Compound, Symmetry, Method, Remark, Result
hexagonal U2PtAl3, "P63/mmc, hexagonal", r²SCAN, -, volume 18.6 Å³/atom
UOS, P4/nmm, r²SCAN, -, imaginary dielectric function ε2 (interband only) at 0.5 eV 5.4; imaginary dielectric function ε2 (interband only) at 0.75 eV 5.2; imaginary dielectric function ε2 (interband only) at 1 eV 3.9; imaginary dielectric function ε2 (interband only) at 1.25 eV 2.5; imaginary dielectric function ε2 (interband only) at 1.5 eV 3.2; imaginary dielectric function ε2 (interband only) at 2 eV 3.5
tetragonal PaF5, "I4/m, tetragonal", r2SCAN+rVV10, -, volume 15.0 Å³/atom
monoclinic Sr4Pt2Al3, "C2/m, monoclinic", r²SCAN, "metallic, and in good metals electrons carry most of the heat", B/G 1.85; longitudinal wave speed cL 3.48 km s⁻¹; vt 1.95 km s⁻¹; average elastic wave velocity vm 2.17 km s⁻¹; Debye temperature (ΘD) 214 K; minimum lattice thermal conductivity κ_min 0.45 W/m·K
trigonal Cm2PoS2, "P-3m1, trigonal", r2SCAN+rVV10, -, mh* (ab plane) 0.90 m₀; effective mass of holes in the c direction 1.8 m₀
tetragonal Eu2YbAsCl3, "P4/mmm, tetragonal", r2SCAN+rVV10, -, ΔEf -2.29 eV per atom
α-Zn2P2O7, -, r²SCAN, -, K 101 GPa
orthorhombic CuSbF7, "Imma, orthorhombic", r²SCAN, -, net magnetization 0.00 Bohr magnetons per atom
monoclinic La3Rh4Ga4, "C2/m, monoclinic", r²SCAN, -, N_5d(EF) of La in states/(eV·La atom) 0.71; N_4f(EF) of La in states/(eV·La atom) 0.090; N_4d(EF) of Rh in states/(eV·Rh atom) 0.52; N_4s(EF) of Ga in states/(eV·Ga atom) 0.058; N_4p(EF) of Ga in states/(eV·Ga atom) 0.59
tetragonal Zn3As2, "P42/nmc, tetragonal", r²SCAN, -, Bader partial charge averaged over Zn sites 0.61 e; Bader partial charge averaged over As sites -0.92 e
trigonal BaSrIn2Ge2, "P-3m1, trigonal", r²SCAN, -, imaginary dielectric function ε2 (interband only) at 3 eV 13; imaginary dielectric function ε2 (interband only) at 5 eV 6.3
Pb2Br3Cl, C2/m, r2SCAN+rVV10, -, splitting of the top two valence bands 0.00 eV
Cs2OsO2Br4, I4/mmm, r2SCAN+rVV10, -, E above hull 33 meV per atom; E_coh 3.72 eV per atom; volumetric mass density 4.76 g/cm^3; formation energy with SOC -1.296 eV per atom
triclinic C22H20Br2N4O6S2, "P-1, triclinic", HSE, -, calculated E_gap 3.27 eV
NaLiZnS2, P3m1, r²SCAN, -, effective mass of electrons in the (001) plane 0.21 m₀; electron effective mass along c 0.37 m₀
Ti6Co5Pt, Immm, r²SCAN, -, occupation n_3d per Ti atom 2.9; EF-referenced center of mass of the occupied Ti 3d partial DOS -2.34 eV; occupation n_3d per Co atom 7.8; EF-referenced center of mass of the occupied Co 3d partial DOS -2.70 eV; occupation n_5d per Pt atom 8.8; EF-referenced center of mass of the occupied Pt 5d partial DOS -4.90 eV
triclinic V9Sb7O32, "P-1, triclinic", r2SCAN+U, -, V–O nearest-neighbor distance 1.88 Å; Sb–O nearest-neighbor distance 1.94 Å
Zr3Ir2CuZnAl2, Amm2, r²SCAN, -, electric field gradient Vzz at Cu 3.46 ×10²¹ V/m²; asymmetry parameter of the electric field gradient at Cu 0.23; Cu quadrupolar coupling constant CQ (absolute value) 18.4 MHz; frequency of the uppermost Cu NQR line 9.29 MHz; electric field gradient Vzz at Zn 2.60 ×10²¹ V/m²; asymmetry parameter of the electric field gradient at Zn 0.97
trigonal CsPtCuH6, "P312, trigonal", r²SCAN, -, mh* (ab plane) 0.61 m₀; effective mass of holes in the c direction 8.1 m₀
LaW2Ge2C, P4/mmm, r²SCAN, -, N_5d(EF) of La in states/(eV·La atom) 0.28; N_4f(EF) of La in states/(eV·La atom) 0.11; N_5d(EF) of W in states/(eV·W atom) 0.63; N_4s(EF) of Ge in states/(eV·Ge atom) 0.015; N_4p(EF) of Ge in states/(eV·Ge atom) 0.16; N_2p(EF) of C in states/(eV·C atom) 0.15
orthorhombic MgHf6Rh5, "Immm, orthorhombic", r²SCAN, -, Bader partial charge averaged over Mg sites 1.50 e; Bader partial charge averaged over Hf sites 1.44 e; Bader partial charge averaged over Rh sites -2.02 e
monoclinic BaTa2N4, "Cc, monoclinic", r²SCAN, -, electron effective mass for density of states calculations 3.4 m₀; conduction band effective density of states Nc at 300 K 1.6e+20 per cm³; splitting between the lowest and second-lowest conduction bands 0.00 eV; effective mass of holes 3.4 m₀; mh* (DOS) 4.0 m₀; effective density of states at the valence band edge at 300 K 2e+20 per cm³
cubic Rb2MnCl6, "Fm-3m, cubic", r2SCAN+U+rVV10, -, E above hull 0.0 meV per atom; volumetric mass density 3.14 g/cm^3
tetragonal MgPd2In, "P4/mmm, tetragonal", r²SCAN, -, DOS at the Fermi level 0.35 per eV per atom